{"formula": "film of Fe (110) on anatase-type TiO₂ (101)", "xc": "r²SCAN+rVV10", "interlayer distance at the interface [Å]": 1.55}